Calculated properties

## InGaZnO4 in a low-density amorphous state at 4.75 g/cm³, Ga atom (neighbours O at 1.84, 1.86, 1.91 and 1.94 Å; nearest metal Ga at 2.81 Å; 4.01 Å from the defect) at an O vacancy holding two H (charge +1; as H2; the missing O was bonded to 1 Ga and 2 Zn; nearest metals Ga at 1.8 Å, Zn at 2.6 Å, Zn at 2.8 Å, In at 3.1 Å and Ga at 3.7 Å)
LAK on r²SCAN geometries results
remark: not checked against measurements; a learned potential made the glass; the structure isn't a minimum in HSE06; the isotropic part lacks core polarization; this form is never the stable one in HSE06
isotropic ⁶⁹Ga hyperfine coupling: 28.1 MHz
principal ⁶⁹Ga hyperfine value (smallest in size): 26.6 MHz
principal ⁶⁹Ga hyperfine value (middle in size): 28.1 MHz
principal ⁶⁹Ga hyperfine value (largest in size): 29.6 MHz

## amorphous form of Ga2O3, Ga atom (neighbours O at 1.84, 1.84, 1.86 and 1.90 Å; nearest metal Ga at 3.16 Å; 4.13 Å from the defect) at an O vacancy (charge +1; the missing O was bonded to 4 Ga; nearest metals Ga at 1.7 Å, Ga at 2.1 Å, Ga at 2.2 Å, Ga at 2.3 Å and Ga at 3.3 Å)
DFT (r2SCAN) results
remark: not checked against measurements; a learned potential made the glass; this method's Ga and In couplings were 30 to 70% too small in two measured radicals; the isotropic part lacks core polarization; this form is never the stable one in HSE06
isotropic ⁶⁹Ga hyperfine coupling: 119 MHz
principal ⁶⁹Ga hyperfine value (smallest in size): 115 MHz
principal ⁶⁹Ga hyperfine value (middle in size): 116 MHz
principal ⁶⁹Ga hyperfine value (largest in size): 127 MHz

## In-Ga-O in the amorphous phase (In:Ga at. ratio 1:5), Ga atom (neighbours O at 1.81, 1.82 and 1.87 Å; nearest metal Ga at 2.74 Å; 1.84 Å from the defect) at an O vacancy (charge +1; the missing O was bonded to 3 Ga; nearest metals Ga at 1.8 Å, Ga at 2.2 Å, Ga at 2.4 Å, Ga at 3.4 Å and Ga at 3.5 Å)
LAK on r²SCAN geometries results
remark: not checked against measurements; a learned potential made the glass; the isotropic part lacks core polarization; this form is never the stable one in HSE06
isotropic ⁶⁹Ga hyperfine coupling: 661 MHz
principal ⁶⁹Ga hyperfine value (smallest in size): 604 MHz
principal ⁶⁹Ga hyperfine value (middle in size): 607 MHz
principal ⁶⁹Ga hyperfine value (largest in size): 773 MHz

## Ga-Zn-O in the amorphous phase (Ga:Zn at. ratio 2:1), Ga atom (neighbours O at 1.85, 1.85, 1.86 and 1.87 Å; nearest metal Zn at 2.82 Å; 7.81 Å from the defect) at an O vacancy holding one H (charge 0; as H on metal; the missing O was bonded to 2 Ga and 1 Zn; nearest metals Ga at 1.9 Å, Ga at 2.0 Å, Zn at 2.1 Å, Ga at 2.6 Å and Zn at 3.1 Å)
HSE06 on r²SCAN geometries results
remark: not checked against measurements; a learned potential made the glass; this method's Ga and In couplings were 30 to 70% too small in two measured radicals; the isotropic part lacks core polarization; this form is never the stable one in HSE06
isotropic ⁶⁹Ga hyperfine coupling: 79.3 MHz
principal ⁶⁹Ga hyperfine value (smallest in size): 75.9 MHz
principal ⁶⁹Ga hyperfine value (middle in size): 76.2 MHz
principal ⁶⁹Ga hyperfine value (largest in size): 85.6 MHz